First-principles data

| Compound | Case | Method | Remark | E_seg vs. interstitial solute in bulk Ir (E_seg < 0: segregation favored) [eV] |
|---|---|---|---|---|
| H at the Σ5 (001) twist grain boundary in fcc Ir | most stable interstitial site, one solute atom per 0.74 nm² | DFT-r2SCAN | this method missed its lab check | -0.73 |
| B segregant at the Ti-terminated Ir(111)/TiN(111) coincidence interface | lowest-energy interstitial site, 1 solute per 1.02 nm², 16:13 surface-cell coincidence, twist 13.9°, TiN strain 0.8% and 0.8% | DFT-r2SCAN | not checked against measurements; an idealized interface, with no sites tried inside the TiN | -0.84 |